| Formula | Symmetry | Theory | Result |
|---|---|---|---|
| Mn3O5 | P-1, no. 2 | DFT-HSE06 | computed direct band gap 0.21 eV |
| Na4CoO4 | P-1, no. 2 | DFT-HSE06 | computed direct band gap 3.26 eV |
| C6H4Cu2N4S2 | P21/c, no. 14 | r2SCAN+rVV10 | computed direct band gap 1.07 eV |
| Zn4TeSe2S | I-42m, no. 121 | GW (G0W0@r2SCAN) | computed direct band gap 2.65 eV; renormalisation factor Z at the valence-band maximum 0.79; quasiparticle weight at the conduction band minimum 0.81; bandgap calculated with spin–orbit coupling (SOC) 2.52 eV; computed min. direct gap (incl. SOC) 2.52 eV |